DFT results

optB88-vdW predicts that a sulfur-on-selenium substitution (SSe) (next to 3 Sn) in ZrSn$_{3}$Se$_{8}$ (P$\bar{3}$m1, trigonal) (1 in 24) has an energy of substitution of -0.2 eV. PET-OMat-S (machine-learned potential) predicts that an iron-on-chromium substitution (FeCr) in TiCrN$_{2}$ (P4/mmm, tetragonal) (1 in 8) has an energy of substitution of 0.9 eV. r2SCAN gives a lead-on-indium substitution (PbIn) (next to 4 As) in In$_{2}$AlAs$_{2}$Sb (Imm2, orthorhombic) (1 in 10) (remark: doubtful: it includes the strain energy of another functional's geometry) an energy of substitution of 1.3 eV. r²SCAN+SOC gives a bismuth-on-selenium substitution (BiSe) in CuRh$_{2}$Se$_{4}$ (I4$_{1}$/amd, tetragonal) (1 in 16) (remark: doubtful: it includes the strain energy of another functional's geometry) an energy of substitution of 0.9 eV. PBEsol predicts that an antimony-on-germanium substitution (SbGe) (next to 1 Se and 5 Te) in Sn$_{4}$Ge$_{2}$Se$_{3}$Te$_{3}$ (Pm, monoclinic) (1 in 4) has an energy of substitution of 0.6 eV. r2SCAN predicts that Sb substituting for Sn in SnSi7 (R3) (1 in 4) has an energy of substitution of 0.3 eV. PBEsol gives a lead-on-copper substitution (PbCu) in delafossite YCuO$_{2}$ (R$\bar{3}$m, rhombohedral) (1 in 7) an energy of substitution of 1.0 eV. MACE-MPA-0 (machine-learned potential) predicts that a manganese-on-aluminum substitution (MnAl) in A15 Mo$_{3}$Al (Pm$\bar{3}$n, cubic) (1 in 8) has an energy of substitution of 1.1 eV.